Simulation summary

Within r2SCAN+rVV10, Ag4Sb3Te8 in C2/m is found to have a mean Bader basin volume V_Bader of Ag of 20.7 Å³, a mean Bader basin volume V_Bader of Sb of 24.9 Å³ and a mean Bader basin volume V_Bader of Te of 33.3 Å³.
ScRh4Ge2 in Pnma was studied in r2SCAN meta-GGA, where its mean Bader basin volume V_Bader of Sc equals 10.3 Å³, its mean Bader basin volume V_Bader of Rh equals 17.0 Å³ and its mean Bader basin volume V_Bader of Ge equals 12.7 Å³.
Within r2SCAN meta-GGA, TaRu5 in Cmmm, no. 65 is found to have a mean Bader basin volume V_Bader of Ta of 12.4 Å³ and a mean Bader basin volume V_Bader of Ru of 14.6 Å³.
Within r2SCAN meta-GGA, In2WO6 in P2/c, no. 13 is found to have a mean Bader basin volume V_Bader of In of 11.7 Å³, a mean Bader basin volume V_Bader of W of 8.9 Å³ and a mean Bader basin volume V_Bader of O of 12.8 Å³.
Hf3Ru2Cu in P4/mmm, no. 123 was studied in r2SCAN meta-GGA, where its mean Bader basin volume V_Bader of Hf equals 13.6 Å³, its mean Bader basin volume V_Bader of Ru equals 21.2 Å³ and its mean Bader basin volume V_Bader of Cu equals 17.9 Å³.
Ba2IrGe in R3m was studied in r2SCAN+rVV10, where its mean Bader basin volume V_Bader of Ba equals 47.0 Å³, its mean Bader basin volume V_Bader of Ir equals 29.9 Å³ and its mean Bader basin volume V_Bader of Ge equals 22.0 Å³.
La2Cu2O2TeSe in P4mm was studied in r2SCAN meta-GGA, where its mean Bader basin volume V_Bader of La equals 19.7 Å³, its mean Bader basin volume V_Bader of Cu equals 14.3 Å³, its mean Bader basin volume V_Bader of O equals 13.4 Å³, its mean Bader basin volume V_Bader of Te equals 33.3 Å³ and its mean Bader basin volume V_Bader of Se equals 26.5 Å³.
Within r2SCAN meta-GGA, Au2BiAs in R-3m, no. 166 is found to have a mean Bader basin volume V_Bader of Au of 23.0 Å³, a mean Bader basin volume V_Bader of Bi of 24.3 Å³ and a mean Bader basin volume V_Bader of As of 18.7 Å³.
V2CoNi9 in P4/mmm, no. 123 was studied in r2SCAN meta-GGA, where its mean Bader basin volume V_Bader of V equals 9.0 Å³, its mean Bader basin volume V_Bader of Co equals 10.6 Å³ and its mean Bader basin volume V_Bader of Ni equals 11.2 Å³.
Within r2SCAN+rVV10, SrTeSe2 in P1, no. 1 is found to have a mean Bader basin volume V_Bader of Sr of 19.9 Å³, a mean Bader basin volume V_Bader of Te of 31.6 Å³ and a mean Bader basin volume V_Bader of Se of 33.6 Å³.
Ni3Ir2 in R-3m, no. 166 was studied in r2SCAN meta-GGA, where its mean Bader basin volume V_Bader of Ni equals 10.7 Å³ and its mean Bader basin volume V_Bader of Ir equals 15.1 Å³.
Cs3Ag3Bi2 in R-3m, no. 166 was studied in r2SCAN+rVV10, where its mean Bader basin volume V_Bader of Cs equals 39.3 Å³, its mean Bader basin volume V_Bader of Ag equals 29.5 Å³ and its mean Bader basin volume V_Bader of Bi equals 46.1 Å³.
SrNi2Zn in R-3m, no. 166 was studied in r2SCAN meta-GGA, where its mean Bader basin volume V_Bader of Sr equals 21.0 Å³, its mean Bader basin volume V_Bader of Ni equals 18.7 Å³ and its mean Bader basin volume V_Bader of Zn equals 18.6 Å³.
Ca2Au3In4Si2 in Cmmm was studied in r2SCAN meta-GGA, where its mean Bader basin volume V_Bader of Ca equals 14.9 Å³, its mean Bader basin volume V_Bader of Au equals 28.5 Å³, its mean Bader basin volume V_Bader of In equals 21.5 Å³ and its mean Bader basin volume V_Bader of Si equals 24.4 Å³.
Within r2SCAN meta-GGA, ErNiAl4 in Cmcm, no. 63 is found to have a mean Bader basin volume V_Bader of Er of 16.3 Å³, a mean Bader basin volume V_Bader of Ni of 27.6 Å³ and a mean Bader basin volume V_Bader of Al of 14.2 Å³.
Within r2SCAN+U, Sr2YCo2GaO7 in Ima2 is found to have a mean Bader basin volume V_Bader of Sr of 16.4 Å³, a mean Bader basin volume V_Bader of Y of 12.3 Å³, a mean Bader basin volume V_Bader of Co of 10.1 Å³, a mean Bader basin volume V_Bader of Ga of 9.5 Å³ and a mean Bader basin volume V_Bader of O of 14.1 Å³.
Within r2SCAN meta-GGA, Yb(SeO3)Cl in Pnma, no. 62 is found to have a mean Bader basin volume V_Bader of Yb of 12.5 Å³, a mean Bader basin volume V_Bader of Se of 16.1 Å³, a mean Bader basin volume V_Bader of Cl of 32.5 Å³ and a mean Bader basin volume V_Bader of O of 15.5 Å³.
Within r2SCAN meta-GGA, V5Fe6Ni in Immm, no. 71 is found to have a mean Bader basin volume V_Bader of V of 10.5 Å³, a mean Bader basin volume V_Bader of Fe of 13.9 Å³ and a mean Bader basin volume V_Bader of Ni of 13.2 Å³.
Nb3TeBr4Cl3 in P3m1, no. 156 was studied in r2SCAN+rVV10, where its mean Bader basin volume V_Bader of Nb equals 14.0 Å³, its mean Bader basin volume V_Bader of Te equals 34.4 Å³, its mean Bader basin volume V_Bader of Br equals 32.2 Å³ and its mean Bader basin volume V_Bader of Cl equals 27.3 Å³.
Within r2SCAN+rVV10, C8H20I4N2Pb in P21/c, no. 14 is found to have a mean Bader basin volume V_Bader of N of 12.3 Å³, a mean Bader basin volume V_Bader of H of 6.4 Å³, a mean Bader basin volume V_Bader of Pb of 26.3 Å³, a mean Bader basin volume V_Bader of C of 7.9 Å³ and a mean Bader basin volume V_Bader of I of 52.5 Å³.
Within r2SCAN meta-GGA, Ti3SiC2 MAX phase is found to have a mean Bader basin volume V_Bader of Ti of 8.6 Å³, a mean Bader basin volume V_Bader of Si of 20.9 Å³ and a mean Bader basin volume V_Bader of C of 12.6 Å³.
Within r2SCAN meta-GGA, CrPdAl2 in P4/mmm, no. 123 is found to have a mean Bader basin volume V_Bader of Cr of 15.7 Å³, a mean Bader basin volume V_Bader of Pd of 22.6 Å³ and a mean Bader basin volume V_Bader of Al of 9.7 Å³.
Within r2SCAN meta-GGA, La2FeNiGe4 in Amm2, no. 38 is found to have a mean Bader basin volume V_Bader of La of 22.0 Å³, a mean Bader basin volume V_Bader of Fe of 14.3 Å³, a mean Bader basin volume V_Bader of Ni of 14.5 Å³ and a mean Bader basin volume V_Bader of Ge of 21.4 Å³.
Within r2SCAN meta-GGA, SrY2Al9 in R-3m, no. 166 is found to have a mean Bader basin volume V_Bader of Sr of 18.9 Å³, a mean Bader basin volume V_Bader of Y of 17.5 Å³ and a mean Bader basin volume V_Bader of Al of 21.0 Å³.